Calculated properties

According to r2SCAN+rVV10, RhNi3Al4 (P4/mmm) has an E_f of -0.78 eV/atom.
At the GGA-PBEsol level, the (10-10) MgYAu2 surface (P6_3/mmc) (4.0 Å thick film) (remark: doubtful) shows an E_vac − EF of 3.60 eV.
According to BEEF-vdW, a substitutional Ge impurity at the Si site (next to 6 Fe, 1 Ir and 6 Si) in Fe3IrSi4 (R3) (1 of 16 replaced) has a substitution energy E_sub of 0.90 eV.
At the BEEF-vdW level, OsRu2Pd4 (C2/m) shows a cell volume per atom of 14.9 Å3/atom.
According to BEEF-vdW, the (010) La6Co2N surface (C2/m) (7.7 Å thick film) has a density of states N(E) averaged over approximately EF ± 0.2 eV of 1.246 states/eV per atom.
At the SOGGA level, Ni3Si (Pm-3m) shows a density of states N(E) averaged over approximately EF ± 0.4 eV of 0.642 states/eV per atom.
At the BLYP level, TiCo6Al5 (Cmmm) shows a density of states N(E) averaged over approximately EF ± 0.4 eV of 0.611 states/eV per atom.
According to r²SCAN, the (110) Cd4SnSe5 surface (I4/mmm) (11.4 Å thick film) has an E_vac − EF of 4.51 eV.
At the r2SCAN+D3(BJ) level, an ultrathin sheet of GeRhTe3 (R-3) (2L) shows a cleavage energy of 0.38 J/m².
According to DFT-LDA, the (010) ScAsTe surface (Pnma) (9.7 Å thick film) (remark: doubtful: it includes the strain energy of another functional's geometry) has a surface formation energy of 1.16 J/m².
At the HISS level, Mn8Ga3Ge (Amm2) shows a theoretical band gap of 0.00 eV.
According to HSE, the (11-20) CdAlSbS surface (R3m) (8.5 Å thick film) has a CBM depth below vacuum of 3.61 eV.
At the HSE12 level, the (100) MgPbSe2 surface (C2/m) (10.1 Å thick film) shows a theoretical band gap of 0.80 eV.
According to GGA-PBEsol, a substitutional Re impurity at the Mn site in Mn2Al (I4/mmm) (1 of 18 replaced) has a substitution energy E_sub of 0.33 eV.
According to MS0, Au4Hf2ZrSn4 (I-42m) has a theoretical largest Eg near the Fermi energy of 0.556 eV and a theoretical energy of the lowest unoccupied state relative to the highest occupied state of 0.556 eV.
At the HSE level, Zn3Hg5Se4Te4 (Cm) (remark: doubtful: it includes the strain energy of another functional's geometry) shows an energy relative to the composition-weighted average of Zn2SeTe and Hg2SeTe in their P3m1 forms of 15.75 meV/atom.